First-principles data

Si(100)-(2×1):Cl with one Cl on each dimer atom, etch step (*Si)2(*SiCl)Si• + IF5(g) → (*Si)2(*SiCl)SiF + IF4(g) (the dangling bond taking F from IF5), 1.18 nm² slab cell
functional: r²SCAN+rVV10
remark: not checked against measurements
adsorption energy before reaction (negative if bound): -0.28 eV
reaction energy (from the separated reactants to the separated products): -1.72 eV

hydroxylated α-cristobalite SiO<sub>2</sub>(101) with 4.9 single silanols per nm², etch step (*NH)(*O)2SiF + HCl(g) → (*O)2SiClF···*NH2 (HCl adding across the Si-N back bond; NH in place of one of the site's O neighbours), 1.63 nm² slab cell
functional: ωB97M-V//r²SCAN+rVV10 with a CCSD(T) cluster correction
remark: not checked against measurements
adsorption energy before reaction (negative if bound): -0.31 eV
reaction energy (from the separated reactants to the product): 0.44 eV